According to r2SCAN, for the best-conducting or the mean polarisation, tin sesquiselenide in P-3m1 has a lowest plasmon energy ħω_p (highest-conductivity or averaged polarization) of 1.37 eV.
At the r2SCAN, for the best-conducting or the mean polarisation level, ordered Hf₀.₅Ti₀.₅Nb₂S₉ in Pm (remark: above a zero of ε1 at 2.53 eV that is too damped to count) shows a lowest plasmon energy ħω_p (highest-conductivity or averaged polarization) of 21.15 eV.
At the r2SCAN, for the best-conducting or the mean polarisation level, Li₃BC₂ in Cm shows a lowest plasmon energy ħω_p (highest-conductivity or averaged polarization) of 3.39 eV.
According to r2SCAN, for the best-conducting or the mean polarisation, PtZnSn in F-43m (remark: above a zero of ε1 at 2.74 eV that is too damped to count) has a lowest plasmon energy ħω_p (highest-conductivity or averaged polarization) of 14.75 eV.
At the r2SCAN+rVV10, for the best-conducting or the mean polarisation level, In₃Se₄ in R-3m (remark: above a zero of ε1 at 1.26 eV that is too damped to count) shows a lowest plasmon energy ħω_p (highest-conductivity or averaged polarization) of 15.49 eV.
According to r2SCAN, for the best-conducting or the mean polarisation, hexagonal Y₃Si₅ (remark: above a zero of ε1 at 0.99 eV that is too damped to count) has a lowest plasmon energy ħω_p (highest-conductivity or averaged polarization) of 16.10 eV.
According to r2SCAN, for the best-conducting or the mean polarisation, La₄Al₃ in I4/mmm (remark: above a zero of ε1 at 0.50 eV that is too damped to count) has a lowest plasmon energy ħω_p (highest-conductivity or averaged polarization) of 11.83 eV.
According to r2SCAN+rVV10, for the best-conducting or the mean polarisation, CsCl-type ScCu (remark: above a zero of ε1 at 2.38 eV that is too damped to count) has a lowest plasmon energy ħω_p (highest-conductivity or averaged polarization) of 13.12 eV.
According to r2SCAN, for the best-conducting or the mean polarisation, Sc₁₇Ti₁₈N₃₆ in I-4m2 (wavelength: 633, thickness: 10) has a lowest plasmon energy ħω_p (highest-conductivity or averaged polarization) of 1.80 eV.
According to r2SCAN, for the best-conducting or the mean polarisation, Zr₅Al₄ in P6₃/mcm (remark: above a zero of ε1 at 1.29 eV that is too damped to count) has a lowest plasmon energy ħω_p (highest-conductivity or averaged polarization) of 16.02 eV.
According to r2SCAN, for the best-conducting or the mean polarisation, Pb₂S₃ in R-3m has a lowest plasmon energy ħω_p (highest-conductivity or averaged polarization) of 2.67 eV.
At the r2SCAN, for the best-conducting or the mean polarisation level, Li₂Si in Pnma shows a lowest plasmon energy ħω_p (highest-conductivity or averaged polarization) of 13.78 eV.
According to r2SCAN, for the best-conducting or the mean polarisation, Ti4SbN4 in I4/mmm (remark: above a zero of ε1 at 3.21 eV that is too damped to count) has a lowest plasmon energy ħω_p (highest-conductivity or averaged polarization) of 13.47 eV.
At the r2SCAN, for the best-conducting or the mean polarisation level, CdBi₂O in Pmna (wavelength: 633, thickness: 10) (remark: above a zero of ε1 at 5.35 eV that is too damped to count) shows a lowest plasmon energy ħω_p (highest-conductivity or averaged polarization) of 10.56 eV.
At the r2SCAN, for the best-conducting or the mean polarisation level, CuGa₂ in Fm-3m (remark: above a zero of ε1 at 1.96 eV that is too damped to count) shows a lowest plasmon energy ħω_p (highest-conductivity or averaged polarization) of 14.56 eV.
According to r2SCAN, for the best-conducting or the mean polarisation, Sc3Zr3TaN8 in R-3m has a lowest plasmon energy ħω_p (highest-conductivity or averaged polarization) of 1.73 eV.